tetragonal HfTiCu (space group P4/mmm) by LDA -> calculated E_gap 0.00 eV
tetragonal CaPbSn2O6 (space group P4/mmm) by HSE06@PBE -> calculated E_gap 3.39 eV
Sb3AsSe6 (space group P21/m) by HISS -> calculated E_gap 0.51 eV
V2MoMn, film with its surfaces parallel to the (110) planes, thickness t ≈ 8 Å by HSEsol -> calculated E_gap 0.00 eV
hexagonal FeCo4Pt (10-10) surface (space group P6/mmm), 6.9 Å slab by HSE06 -> calculated E_gap 0.00 eV
monoclinic In4Se3S (space group Pm) by HSE06+D3 -> calculated E_gap 1.36 eV
tetragonal In2Ga3As4Sb (100) surface (space group I-4m2), 8.4 Å slab by PBEsol -> calculated E_gap 0.53 eV
rhombohedral Sc4Pt2CuZn (space group R-3m) by HISS -> calculated E_gap 0.00 eV
cubic Ta3Pt (space group Pm-3n) by HSE06 -> calculated E_gap 0.00 eV; vs measured: band gap 0 eV (A15, a metal, no gap)
monoclinic HfNb2MoC4 (space group C2/m) by r2SCAN -> calculated E_gap 0.00 eV
La3RhAl3Sn2 (space group P-62m) by PBEsol+DMFT -> calculated E_gap 0.00 eV
CdTe (space group Pmmn), (001) surface, 13.8 Å film by r2SCAN -> calculated E_gap 0.00 eV; vs measured: bulk CdTe (phase not stated): band gap 1.5 eV (rounded value)